Simulation summary

## oxygen interstitial at the Σ5 (310)[001] symmetric tilt GB in IrAl (CsCl structure type), Γ = 1/0.85 atoms/nm²
DFT-PBEsol results
remark: not checked against measurements
segregation energy from an interstitial site in bulk IrAl (negative if bound) (most stable site): -2.92 eV